Computed values

O vacancy near the o-HfO$_{2}$(100)/a-SiO$_{2}$ interface, z = 2.1 Å into a-SiO$_{2}$ (z = 0 at interface 2), bonding neighbors: 2 Si / HSE (remark: one site in one model; not converged with the cell's size; this method missed its lab check) / transition level above valence band of orthorhombic HfO2 (+2/0) 1.50 eV / transition level below conduction band of orthorhombic HfO2 (+2/0) 4.53 eV / transition level above valence band of amorphous SiO2 (+2/0) 1.95 eV / transition level below conduction band of amorphous SiO2 (+2/0) 5.52 eV
O vacancy near the o-HfO$_{2}$(100)/a-Al$_{2}$O$_{3}$ interface, depth 2.8 Å in o-HfO$_{2}$ (from interface 2), 4-fold Hf-coordinated site / HSE (remark: one site in one model; a nearby site is lower; a lower state of another sort isn't counted; this method missed its lab check) / transition level above valence band of orthorhombic HfO2 (+2/0) 3.75 eV / transition level below conduction band of orthorhombic HfO2 (+2/0) 2.28 eV / transition level above valence band of amorphous Al2O3 (+2/0) 3.22 eV / transition level below conduction band of amorphous Al2O3 (+2/0) 2.21 eV